According to GGA-PBEsol, a rutile IrO2(1 0 0) slab (11.2 Å film) has an E_surf of 2.25 J/m^2.
According to r²SCAN, the (110) surface of SnGeTe2 (P4/mmm) (6.1 Å film) (remark: doubtful: it includes the strain energy of another functional's geometry) has an E_surf of 0.12 J/m^2.
At the GGA-PBEsol level, an AlAgCo(1 0 0) slab (I4mm, No. 107) (7.3 Å film) (remark: doubtful: it includes the strain energy of another functional's geometry) shows an E_surf of 2.10 J/m^2.
According to GGA-PBEsol, the (110) surface of beta-SrSi2 (I41/amd) (7.8 Å film) has an E_surf of 0.81 J/m^2.